Simulation summary

r2SCAN meta-GGA gives GaHg2CuTe2S2 [C2] an avg. distance from S to its 4 NNs of 2.468 Å and an avg. distance from Te to its 4 NNs of 2.719 Å.
r2SCAN meta-GGA predicts that the (100) face of titanium molybdenum nitride (Ti3MoN2) [C2/m] (12.7 Å film) has a surface energy γ of 1.79 J/m².
When undoped BaZnOS (orthorhombic) is measured, the band gap is 3.9 eV. DD-r²SCANH predicts that neutral interstitial sulfur in BaZnOS (barium zinc oxysulfide) [Pca21] (32-atom cell) has a calculated width of the largest electronic gap close to EF of 4.087 eV and a calculated energy of the lowest unoccupied state relative to the highest occupied state of 4.087 eV.
HSE12s gives the (100) face of Nb-Pt-Ga compound Nb6PtGa [I4/mmm] (4.8 Å film) a calculated band gap of 0.00 eV.
DFT (PBEsol) predicts that indium sulfide (In3S4) [Fd-3m] has a heat of formation of -0.54 eV per atom.
HSE06 hybrid DFT predicts that a (001)-oriented film of Ba-Pd-Cu compound Ba3Pd3Cu (about 15 Å thick (on the ordered crystal's own axes)) has a DOS near EF (about ±0.2 eV) of 0.275 states/eV per atom.
r2SCAN meta-GGA predicts that CeYRh2P2 [Pc] has an avg. distance from Y to its 12 NNs of 3.066 Å and an avg. distance from Ce to its 12 NNs of 3.071 Å.
r2SCAN meta-GGA gives the (100) face of Pt-Al compound Pt5Al [C2/m] (22.9 Å film) a mean nearest-neighbour (NN) spacing of 2.653 Å, a slab thickness between the outermost nuclei of 20.78 Å and a smallest interatomic separation of 2.588 Å.
r²SCAN+SOC predicts that a substitutional silver impurity at the bismuth site in Ti-Nb-Bi compound Ti6NbBi [Amm2] (1 in 4) has a DOS near EF (about ±0.4 eV) of 1.187 states/eV per atom.
r2SCAN meta-GGA gives ordered La3SnTe1.5S0.5 [P-1] a DOS near EF (about ±0.4 eV) of 0.397 states/eV per atom.
r2SCAN meta-GGA gives HfCo4Ag [F-43m] a DOS near EF (about ±0.4 eV) of 0.927 states/eV per atom, a degree of spin polarisation around EF of -56.01 % and a maximum local spin moment of 1.758 Bohr magnetons.
r2SCAN meta-GGA predicts that Ti3RhCo2Ir6 [P2/m] has a heat of formation of -0.63 eV per atom.
DFT (PBEsol) gives a neutral barium-site vacancy (12-fold site) in Er2Ba3O5Cl2 [I4/mmm] (24-atom cell, from the pure elements) a defect formation energy of 6.38 eV.
HSE06 hybrid DFT predicts that the (110) face of cesium sodium titanium chloride (Cs2NaTiCl6) [Fm-3m] (10.9 Å film) has a maximum local spin moment of 0.875 Bohr magnetons.
HSE06 hybrid DFT gives a neutral germanium-site vacancy (site 4 of 7) in ordered Ge0.875Si0.125 [Pm] (32-atom cell) a calculated energy of the lowest unoccupied state relative to the highest occupied state of 0.000 eV.
HSE06 hybrid DFT predicts that the (010) face of Ca-La-Ir compound Ca2LaIr [Pnma] (9.6 Å film) has a DOS near EF (about ±0.2 eV) of 0.708 states/eV per atom.
r2SCAN meta-GGA gives manganese copper oxide (MnCuO2) [I4122] a heat of formation of -1.29 eV per atom.
DFT (PBEsol) predicts that the (100) surface of VPt4 [I4/m] (9.2 Å film) has a DOS near EF (about ±0.2 eV) of 0.904 states/eV per atom.
BLYP gives a neutral calcium-on-palladium antisite in Ca-Pd-Au compound CaPd4Au8 [C2/m] (26-atom cell, from the pure elements) (remark: doubtful: it includes the strain energy of another functional's geometry) a defect formation energy of -0.42 eV.
r²SCAN+SOC predicts that ordered Ga1.5Al0.5NP [R3m] has a DOS near EF (about ±0.2 eV) of 0.060 states/eV per atom.
DFT (PBEsol) gives nickel palladium silicide (Ni3PdSi4) [I4mm] a calculated band gap of 0.00 eV.
r2SCAN meta-GGA gives the (001) face of SnCdGe2O6 [C2/c] (10.5 Å film) a conduction band minimum below the vacuum level of 3.87 eV.
SevenNet-l3i5 (machine-learned potential) gives manganese nickel antimonide (MnNi6Sb) [P-6m2] (remark: not the ground state) a c44 of 39.53 GPa and a Poisson's ratio (Hill) of 0.375.
DFT (PBEsol) gives the (0001) surface of Zn4Al3 [P63/m] (9.2 Å film) an electron work function of 3.98 eV.
EAM (force field) predicts that the Pt-Ni-Cu-Al compound Pt2Ni2Cu5Al [C2] has a GH of 44.77 GPa, a Young's modulus E in the Hill approximation of 121.3 GPa, a Poisson's ratio (Hill) of 0.354, a longitudinal sound velocity vl (polycrystalline) of 4.123 km s⁻¹, a speed of sound (shear waves, polycrystal) of 1.958 km s⁻¹ and a Debye temperature from elastic constants of 285.5 K.
HSE06 hybrid DFT predicts that a neutral oxygen-site vacancy (next to 1 Si) in Zn2Si3O8 [C2/m] (39-atom cell) has a max. displacement of host atoms of 0.462 Å.
HSE06 hybrid DFT predicts that a substitutional tellurium impurity at the bromine site (6-fold site) in bromide of Millon's base (Hg2NBr) (1 in 8) has a calculated width of the largest electronic gap close to EF of 0.583 eV and a calculated energy of the lowest unoccupied state relative to the highest occupied state of 0.000 eV.
DFT (PBEsol) gives the (100) face of Sr-Ca-Zn compound SrCa2Zn2 [Cmmm] (6.6 Å film) an electron work function of 2.79 eV.
r2SCAN meta-GGA predicts that the (110) face of orthorhombic SnTi3 (15.0 Å film) has a mean nearest-neighbour (NN) spacing of 2.766 Å, a slab thickness between the outermost nuclei of 13.57 Å and a smallest interatomic separation of 2.630 Å.
MACE-MPA-0 (machine-learned potential) gives a neutral tungsten-site vacancy in Ti-W-Co compound Ti2WCo [P4/mmm] (32-atom cell, from the pure elements) a defect formation energy of 1.73 eV.
DFT (PBEsol) predicts that the (110) face of Ba-Sr-In compound BaSrIn [F-43m] (11.5 Å film) has an electron work function of 2.75 eV.
r²SCAN-L predicts that a substitutional gallium impurity at the zinc site in Pd-Cu-Zn-Al compound PdCuZnAl [P4mm] (1 in 8) has a DOS near EF (about ±0.4 eV) of 0.276 states/eV per atom.